Simulation summary

compound & system & theory & remark & forward activation barrier from the adsorbed reactant [eV] \\
\hline
dissociation of adsorbed AlCl3 into adsorbed AlCl2 and Cl on the F-covered, Al-terminated Al3Ti(110) surface (15.0 F nm⁻²) & 1.4 nm² of surface per periodic cell & rev-vdW-DF2 & this method missed its lab check on clean surfaces' barriers; the surface itself rearranges; the layer rearranges into a lower form than its reference; an adsorbed state may be short-lived; the saddle has no imaginary mode on a rigid slab; counts from the reactant's rearranged layer; may include a further rebuilding of the surface & 0.59 \\